Q: What does DFT-r2SCAN give for an O atom (bonded to 4 In; 2.56 Å from the defect) at an O vacancy holding two H (charge 0; as two H on metals; the missing O was bonded to 4 In; nearest metals In at 2.2 Å, In at 2.2 Å, In at 2.2 Å, In at 2.4 Å and In at 3.7 Å) in amorphous In-Ga oxide (In:Ga = 3:1) (remark: such values missed their lab check; a learned potential made the glass)?
A: The ¹⁷O quadrupolar coupling constant C_Q is -1.76 MHz and the electric-field-gradient (EFG) asymmetry η is 0.46.

Q: What does HSE06 on r2SCAN geometries give for an O atom (bonded to 1 In, 1 Ga and 2 Zn; to 1 Ga and 2 Zn without the defect; 2.47 Å from the defect) at an O vacancy holding two H (charge 0; as two H on metals; the missing O was bonded to 2 In, 1 Ga and 1 Zn; nearest metals Zn at 1.7 Å, Ga at 2.0 Å, In at 2.8 Å, In at 2.8 Å and In at 3.2 Å) in amorphous multicomponent oxide with In, Ga and Zn cations in a mole ratio of 3:2:1 (remark: such values missed their lab check; a learned potential made the glass; includes a lasting rearrangement of the glass)?
A: The ¹⁷O quadrupolar coupling constant C_Q is -2.66 MHz.

Task: estimate the DFT-r2SCAN result for an O atom (bonded to 1 Ga and 3 Zn at 1.85 to 2.12 Å) in Ga-Zn-O in the amorphous phase (Ga:Zn at. ratio 1:2) (non-defective cell, melt-quench realization 6) (remark: such values missed their lab check; a learned potential made the glass).
Answer: ¹⁷O quadrupolar coupling constant C_Q 3.19 MHz and electric-field-gradient (EFG) asymmetry η 0.66

Task: estimate the LAK on r2SCAN geometries result for an O atom (bonded to 1 In and 2 Ga; 2.80 Å from the defect) at an O vacancy holding two H (charge 0; as two H on metals; the missing O was bonded to 3 Ga; nearest metals Ga at 1.9 Å, Ga at 2.3 Å, Ga at 2.4 Å, Ga at 2.9 Å and Ga at 3.0 Å) in amorphous In-Ga oxide (In:Ga = 1:2) (remark: such values missed their lab check; a learned potential made the glass).
Answer: ¹⁷O quadrupolar coupling constant C_Q 4.97 MHz

Q: What does HSE06 on r2SCAN geometries give for an O atom (bonded to 1 In, 1 Ga and 1 Zn; 3.27 Å from the defect) at an O vacancy (charge +2; the missing O was bonded to 2 Ga and 2 Zn; nearest metals Ga at 2.1 Å, Zn at 2.2 Å, Zn at 2.5 Å, Ga at 2.6 Å and Ga at 3.4 Å) in amorphous In-Ga-Zn oxide (In:Ga:Zn = 1:2:1) (remark: such values missed their lab check; a learned potential made the glass)?
A: The ¹⁷O quadrupolar coupling constant C_Q is 2.73 MHz.

Task: estimate the HSE06 on r2SCAN geometries result for an O atom (bonded to 2 In and 1 Ga at 1.89 to 2.19 Å) in In-Ga-O in the amorphous phase (In:Ga at. ratio 1:1) (non-defective cell, melt-quench realization 7) (remark: such values missed their lab check; a learned potential made the glass).
Answer: ¹⁷O quadrupolar coupling constant C_Q 4.66 MHz

Task: estimate the LAK on r2SCAN geometries result for an O atom (bonded to 1 In and 2 Ga; 2.91 Å from the defect) at interstitial H (charge -1; as a hydroxyl; nearest metals In at 2.5 Å, Ga at 2.6 Å, Ga at 2.6 Å, In at 3.0 Å and Ga at 3.2 Å) in In-Ga-O in the amorphous phase (In:Ga at. ratio 1:5) (remark: such values missed their lab check; a learned potential made the glass; metals trap two of the electrons, and in HSE06 such forms are almost never as stable as charge +1).
Answer: ¹⁷O quadrupolar coupling constant C_Q 5.55 MHz

Task: estimate the DFT-r2SCAN result for an O atom (bonded to 1 Ga and 3 Zn at 1.94 to 2.14 Å) in amorphous Ga-Zn oxide (Ga:Zn = 1:5) (defect-free, quenched sample 6) (remark: such values missed their lab check; a learned potential made the glass).
Answer: ¹⁷O quadrupolar coupling constant C_Q 2.18 MHz and electric-field-gradient (EFG) asymmetry η 0.75

Q: What does LAK on r2SCAN geometries give for an O atom (bonded to 4 Zn; 2.50 Å from the defect) at interstitial H (charge -1; as H on metal; nearest metals Zn at 1.7 Å, In at 1.9 Å, Zn at 2.7 Å, Zn at 2.8 Å and Zn at 3.0 Å) in In-Zn-O in the amorphous phase (In:Zn at. ratio 1:5) (remark: such values missed their lab check; a learned potential made the glass; usually not the lowest form at this charge; includes a lasting rearrangement of the glass)?
A: The ¹⁷O quadrupolar coupling constant C_Q is -1.75 MHz.

Q: What does DFT-r2SCAN give for an O atom (bonded to 3 In at 2.08 to 2.14 Å) in amorphous In-Zn oxide (In:Zn = 5:1) (defect-free, quenched sample 5) (remark: such values missed their lab check; a learned potential made the glass; the sign means little, as η is near 1)?
A: The ¹⁷O quadrupolar coupling constant C_Q is 4.28 MHz and the electric-field-gradient (EFG) asymmetry η is 0.90.

Task: estimate the HSE06 on r2SCAN geometries result for an O atom (bonded to 2 In and 1 Ga at 1.82 to 2.35 Å) in In-Ga-O in the amorphous phase (In:Ga at. ratio 2:1) (non-defective cell, melt-quench realization 8) (remark: such values missed their lab check; a learned potential made the glass).
Answer: ¹⁷O quadrupolar coupling constant C_Q -3.86 MHz

Task: estimate the HSE06 on r2SCAN geometries result for an O atom (bonded to 2 Ga and 1 Zn; 3.31 Å from the defect) at interstitial H (charge -1; as a hydroxyl; nearest metals Zn at 2.4 Å, Zn at 2.5 Å, Ga at 2.6 Å, Ga at 2.8 Å and Zn at 3.0 Å) in amorphous Ga-Zn oxide (Ga:Zn = 1:1) (remark: such values missed their lab check; a learned potential made the glass; metals trap two of the electrons; includes a lasting rearrangement of the glass).
Answer: ¹⁷O quadrupolar coupling constant C_Q 4.91 MHz